{"formula": "amorphous InGaZnO4", "case": "O atom (bonded to 2 Ga and 1 Zn; 2.18 Å from the defect) at interstitial H (charge +1; as a hydroxyl; nearest metals Ga at 2.5 Å, In at 2.6 Å, In at 2.8 Å, Zn at 2.8 Å and Ga at 2.8 Å)", "xc": "LAK on r²SCAN geometries", "remark": "such values missed their lab check; a learned potential made the glass", "¹⁷O C_Q [MHz]": -2.97}